Ru(CH2CHCH2)2(cod) adsorbed on Ru(0001) precovered with 10.1 H per nm², 1.59 nm² cell, cod: 1,5-cyclooctadiene by rev-vdW-DF2 (remark: this method missed its lab check on clean surfaces; the search may have missed a lower arrangement of the layer) => E$_{ad}$ (negative = bound) -1.26 eV
clean NiO(100), reaction Ni* + 2 HCl(g) + PMe3(g) → Ni vacancy holding 2 H + NiCl2(PMe3)(g) at a top Ni atom (originally bonded to 5 O), surface area of 1.38 nm² per cell by HSE06-D3(BJ)//r2SCAN+rVV10 (remark: not checked against measurements; a structure isn't fully relaxed; another spin state is close in energy) => total reaction energy per atom removed -0.68 eV
near-interfacial V_Si center in a Si$_{2}$N$_{2}$O-on-Si(001) stack, 0.9 Å into the Si from interface 2, at a site bonded to 1 N + 1 O + 2 Si by HSE06 (remark: one site in one model; shallow levels aren't counted; the carrier is trapped on other atoms nearby; a broken-symmetry spin state) => stable charge state q for E$_{F}$ = E$_{V}$ (Si) 1 e, stable defect charge at the n-type limit of the Si gap (E$_{F}$ = E$_{CBM}$) -1 e
a-InGaZnO (In:Ga:Zn = 1:1:2), O atom (bonded to 1 In, 1 Ga and 1 Zn; 3.42 Å from the defect) at an O vacancy holding two H (charge +2; as one H on metal and a hydroxyl; the missing O was bonded to 1 Ga and 2 Zn; nearest metals Ga at 1.9 Å, Zn at 2.0 Å, Zn at 2.5 Å, Ga at 3.3 Å and Zn at 3.4 Å) by LAK on r2SCAN geometries (remark: such values missed their lab check; a learned potential made the glass) => oxygen-17 quadrupolar coupling C_Q 3.48 MHz
Ni_Mo-V_S defect pair in a free-standing 2H-MoS$_{2}$ monolayer by r2SCAN+rVV10 with spin–orbit coupling (remark: such values missed their lab check) => (-/2-) thermodynamic transition level above the valence band edge 2.45 eV, (-/2-) thermodynamic transition level below the conduction band edge -0.72 eV, vacuum-referenced (-1/-2) charge transition level -3.67 eV
α-cristobalite SiO2(101) with 4.9 single silanols per nm², band of the O-H stretch of weakly hydrogen-bonded OH bonded to Si (4 modes per cell) at the reacting site before the step O-MoOCl3* + NH3 → O-MoOCl2(NH2)* + HCl (earlier: MoOCl4 binds at O-H and loses Cl as HCl), 1.6 nm² cell by PBEsol (remark: not checked against measurements; rough, from few k-points) => absolute IR intensity A per cell (E ∥ surface, both directions summed) 1200 km/mol
transition state of the gas-phase silylation YCp3 + SiH4 → Y(SiH3)Cp2 + CpH, on the singlet potential energy surface by ωB97X-D3(BJ) => d(Y–C) of the breaking bond 2.74 Å, Mayer bond order for the Y-C bond being cleaved 0.94, d(H–Si) of the breaking bond 2.00 Å, Mayer bond order for the H-Si bond being cleaved 0.29, bond-forming Y···Si distance 2.91 Å, Y–Si Mayer bond order (forming bond) 0.57
β-Ga$_{2}$O$_{3}$ in C2/m, Zr-Ca pair (Zr$_{Ga}$–Ca$_{Ga}$), charge +1, spin 1/2, on the Ga site with 6 O at a mean 2.00 Å and the Ga site with 6 O at a mean 2.00 Å, about C1 symmetry, nucleus: Ga with 6 O at 1.93 to 2.07 Å, 2.07 Å from the atom with the most spin by PBEsol on HSE06 geometries => ⁶⁹Ga quadrupole coupling constant 10.2 MHz, ∫(ρ↑ − ρ↓) dV over the atom's Voronoi cell -0.004 electrons